{"formula": "amorphous TiSi2O6 network", "case": "one CO molecule", "xc": "transition-state theory on rev-vdW-DF2 on r2SCAN+rVV10 geometries", "remark": "not checked against measurements; a learned potential made the glass; uncertain by an order of magnitude or more; a real film may be far more permeable", "log10 of the permeability in mol/(m s Pa) (dilute gas, 25 °C, median over 5 cells)": -34.8, "log10 of the permeability in mol/(m s Pa) (dilute gas, 200 °C, median over 5 cells)": -27.8, "log10 of the permeability in mol/(m s Pa) (dilute gas, 400 °C, median over 5 cells)": -24.1, "log10 of the permeability in mol/(m s Pa) (dilute gas, 900 °C, median over 5 cells)": -20.3}
{"formula": "glassy SiO_x at x = 1.5 (Si44O66 structural model)", "case": "one NH3 molecule, at one cell's bottleneck, in a ring of 8 Si and 7 O atoms, centred 1.72 Å from the nearest atom of the undisturbed glass, closest contact H to O 1.90 Å", "xc": "transition-state theory on r2SCAN+rVV10", "remark": "not checked against measurements; the glass is a bond-switching model; may hold only below about 10^3 Pa; for the intact gas, which may also react with the glass; uncertain by an order of magnitude or more; a real film may be far more permeable", "log10 of the permeability in mol/(m s Pa) (that cell's, dilute gas, 25 °C)": -29.2}
{"formula": "amorphous Ga2O3", "case": "one triplet O2 molecule, at one cell's bottleneck, in a ring of 6 Ga and 6 O atoms, centred 1.56 Å from the nearest atom of the undisturbed glass, closest contact O to O 2.32 Å", "xc": "transition-state theory on r2SCAN+rVV10", "remark": "not checked against measurements; a learned potential made the glass; bonds of the glass change; the search can miss sites where the gas takes an electron or reacts; uncertain by an order of magnitude or more; a real film may be far more permeable", "log10 of the permeability in mol/(m s Pa) (that cell's, dilute gas, 25 °C)": -66.6, "log10 of the permeability in mol/(m s Pa) (that cell's, dilute gas, 200 °C)": -47.7, "log10 of the permeability in mol/(m s Pa) (that cell's, dilute gas, 400 °C)": -38.0}
{"formula": "amorphous Hf2Si2O5N2 network", "case": "one H2 molecule", "xc": "transition-state theory on r2SCAN on r2SCAN+rVV10 geometries", "remark": "not checked against measurements; a learned potential made the glass; uncertain by an order of magnitude or more; a real film may be far more permeable; in some cells what the saddle joins is unconfirmed, or the barrier is only a lower bound for its path", "log10 of the permeability in mol/(m s Pa) (dilute gas, 25 °C, median over 5 cells)": -34.3, "log10 of the permeability in mol/(m s Pa) (dilute gas, 200 °C, median over 5 cells)": -26.6, "log10 of the permeability in mol/(m s Pa) (dilute gas, 400 °C, median over 5 cells)": -22.7, "log10 of the permeability in mol/(m s Pa) (dilute gas, 900 °C, median over 5 cells)": -18.7}
{"formula": "amorphous Sc2O3 network", "case": "one N2 molecule", "xc": "transition-state theory on PBE0-D3(BJ) on r2SCAN+rVV10 geometries", "remark": "not checked against measurements; a learned potential made the glass; for the intact gas, which may also react with the glass; uncertain by an order of magnitude or more; a real film may be far more permeable; in some cells a lower path may be missing, or the gas is partly an ion, which semilocal DFT favours, or one of the path's saddles is unconfirmed, so the barrier may be too low", "log10 of the permeability in mol/(m s Pa) (dilute gas, 25 °C, median over 5 cells)": -90.9, "log10 of the permeability in mol/(m s Pa) (dilute gas, 200 °C, median over 5 cells)": -63.0, "log10 of the permeability in mol/(m s Pa) (dilute gas, 400 °C, median over 5 cells)": -48.9}
{"formula": "amorphous Nb2O5 network", "case": "one N2 molecule", "xc": "transition-state theory on PBE0-D3(BJ) on r2SCAN+rVV10 geometries", "remark": "not checked against measurements; a learned potential made the glass; uncertain by an order of magnitude or more; a real film may be far more permeable; in some cells a lower path may be missing", "log10 of the permeability in mol/(m s Pa) (dilute gas, 25 °C, median over 5 cells)": -50.7, "log10 of the permeability in mol/(m s Pa) (dilute gas, 200 °C, median over 5 cells)": -37.7, "log10 of the permeability in mol/(m s Pa) (dilute gas, 400 °C, median over 5 cells)": -31.1}
{"formula": "amorphous As2Se3 network", "case": "one CH4 molecule", "xc": "transition-state theory on PBE0-D3(BJ) on r2SCAN+rVV10 geometries", "remark": "not checked against measurements; a learned potential made the glass; uncertain by an order of magnitude or more; a real film may be far more permeable; in some cells one of the path's saddles is unconfirmed, so the barrier may be too low, or a lower path may be missing", "log10 of the permeability in mol/(m s Pa) (dilute gas, 25 °C, median over 5 cells)": -30.5, "log10 of the permeability in mol/(m s Pa) (dilute gas, 200 °C, median over 5 cells)": -24.7, "log10 of the permeability in mol/(m s Pa) (dilute gas, 400 °C, median over 5 cells)": -21.6}
{"formula": "amorphous Al2SiO5 network", "case": "one Ne atom", "xc": "transition-state theory on r2SCAN on r2SCAN+rVV10 geometries", "remark": "not checked against measurements; a learned potential made the glass; uncertain by an order of magnitude or more; a real film may be far more permeable", "log10 of the permeability in mol/(m s Pa) (dilute gas, 25 °C, median over 5 cells)": -43.8, "log10 of the permeability in mol/(m s Pa) (dilute gas, 200 °C, median over 5 cells)": -32.8, "log10 of the permeability in mol/(m s Pa) (dilute gas, 400 °C, median over 5 cells)": -27.2, "log10 of the permeability in mol/(m s Pa) (dilute gas, 900 °C, median over 5 cells)": -21.6}